formula  system  functional  remark  relative energy (wurtzite film = 0) [meV per formula unit]
Hf-doped layered hexagonal AlN with charge-compensating cation vacancies (Hf on 6.25%, vacancies on 2.08% of cation sites), layers held flat  clamped to the wurtzite phase's (0001) plane at -2% biaxial strain, one quasi-random Al44Hf3N48 cell  DFT (PBEsol)  not checked against measurements  461.2
GaN:Mg,Zr (16.7 and 16.7 cat%, respectively), layered hexagonal structure with the layers fixed flat  clamped to the wurtzite phase's (0001) plane at -2% biaxial strain, one quasi-random Ga32Mg8Zr8N48 cell  HSE06 on r²SCAN+rVV10 geometries  not checked against measurements  444.6
GaN:Zn,Ti (8.33 and 8.33 cat%, respectively), layered hexagonal structure with the layers fixed flat  clamped to the wurtzite phase's (0001) plane at -2% biaxial strain, one quasi-random Ga40Zn4Ti4N48 cell  r²SCAN+rVV10  not checked against measurements  578.9
AlN:Ca,Hf (16.7 and 16.7 cat%, respectively), layered hexagonal structure with the layers fixed flat  clamped to the wurtzite phase's (0001) plane at 0% biaxial strain, one quasi-random Al32Ca8Hf8N48 cell  DFT-LDA  not checked against measurements  270.9
layered hexagonal GaN doped with 8.33 cat% In, held flat  clamped to the wurtzite phase's (0001) plane at -1% biaxial strain, one quasi-random Ga44In4N48 cell  r²SCAN+rVV10  not checked against measurements  620.2
AlN:Ca,Ti (8.33 and 8.33 cat%, respectively), layered hexagonal structure with the layers fixed flat  clamped to the wurtzite phase's (0001) plane at +2% biaxial strain, one quasi-random Al40Ca4Ti4N48 cell  HSE06 on r²SCAN+rVV10 geometries  not checked against measurements  231.9
Al₀.₇₅Sc₀.₂₅N:O in the held-flat layered hexagonal structure, O on 6.25% of anion sites, compensating cation vacancies on 2.08% of cation sites  clamped to the wurtzite phase's (0001) plane at +2% biaxial strain, one quasi-random Al35Sc12N45O3 cell  HSE06 on r²SCAN+rVV10 geometries  not checked against measurements  164.0
AlN:O in the held-flat layered hexagonal structure, O on 6.25% of anion sites, compensating cation vacancies on 2.08% of cation sites  clamped to the wurtzite phase's (0001) plane at -1% biaxial strain, Al47N45O3 cell  DFT (PBEsol)  not checked against measurements  441.6
AlN:Ca,Zr (16.7 and 16.7 cat%, respectively), layered hexagonal structure with the layers fixed flat  clamped to the wurtzite phase's (0001) plane at +3% biaxial strain, one quasi-random Al32Ca8Zr8N48 cell  DFT (PBEsol)  not checked against measurements  113.5
GaN:Mg,Hf (16.7 and 16.7 cat%, respectively), layered hexagonal structure with the layers fixed flat  clamped to the wurtzite phase's (0001) plane at 0% biaxial strain, one quasi-random Ga32Mg8Hf8N48 cell  r2SCAN meta-GGA  not checked against measurements  346.3
layered hexagonal Al₀.₆₇Sc₀.₃₃N doped with 16.7 cat% Y, held flat  clamped to the wurtzite phase's (0001) plane at +1% biaxial strain, one quasi-random Al24Sc16Y8N48 cell  r²SCAN+rVV10  not checked against measurements  131.6
AlN:Mg,Ti (16.7 and 16.7 cat%, respectively), layered hexagonal structure with the layers fixed flat  clamped to the wurtzite phase's (0001) plane at -1% biaxial strain, one quasi-random Al32Mg8Ti8N48 cell  r2SCAN meta-GGA  not checked against measurements  335.0